Computed values

Formula  Symmetry  Case  Theory  Remark  top zone-centre optical mode [cm-1]
tetragonal WO3  P4/nmm  -0.75% biaxial strain in the (001) plane  PET-OMat-S (machine-learned potential)  without LO-TO splitting  1021
orthorhombic InAl3La2  Pmm2  -  DFT-PBEsol  without LO-TO splitting  313